DFT results

trigonal Cd3Zn5O8 (P3m1), keeping the Mg3Zn5O8 lattice | r2SCAN+rVV10 (remark: doubtful: the gap is so narrow that the bands may be crossed or inverted) | calculated E_g 0.02 eV
orthorhombic Mo3Ge2Si4 (C222), keeping the Ta3Ge2Si4 lattice | hybrid DFT (HSE06) | calculated E_g 0.42 eV
monoclinic B2Al2NAsP2 (C2) | HISS | calculated E_g 1.19 eV
monoclinic SrPbTi2SnO8 (Cm), keeping the SrCaTi2SnO8 lattice | hybrid DFT (HSE06) | calculated E_g 3.24 eV
YZrCu2 (Fm-3m) | hybrid DFT (HSE06) | calculated E_g 0.00 eV
InY2AlN4 (I-4) | DFT (LDA) | calculated E_g 1.92 eV
tetragonal Ti3Cu4 (I4/mmm), uniaxial [001] strain of -0.5% | PBEsol+DMFT | calculated E_g 0.00 eV
tetragonal YHfRuAg (P4mm) | hybrid DFT (HSE06) | calculated E_g 0.00 eV